formula & theory & result \\
\hline
YF₃(001)/Ni(111) interface & r2SCAN+rVV10 & interface spacing 2.07 Å \\
P-3m1 SnSe2(0001) on Fm-3m MgSe(100) & r2SCAN+rVV10 with HSE06 band edges & hole barrier from SnSe₂ into MgSe -0.84 eV; electron barrier from MgSe into SnSe₂ -2.11 eV \\